crystal & space group & functional & calculated band gap [eV] & experimental value \\
\hline
Ag3AsS3 & C2/c & HSE & 2.71 & Ag3AsS3 (R3c): band gap 2.0 eV (approximate) \\